Simulation summary

With GGA-PBE, we obtain for YGaAl2N4 (space group P-42m) a ΔHf of -1.00 eV atom⁻¹.
Calculations on SrMgH4 (space group Cmc21) with PW91 (remark: doubtful: it includes the strain energy of another functional's geometry) yield a ΔHf of -0.42 eV atom⁻¹.
With r²SCAN, we obtain for Y4Sc3GaN8 (space group P2/m) (remark: doubtful: it includes the strain energy of another functional's geometry) a ΔHf of -1.78 eV atom⁻¹.
With HSE06@PBE, we obtain for Mo4S3Te5 (space group Cm) a theoretical smallest valence-to-conduction band gap at the same k-point of 0.673 eV.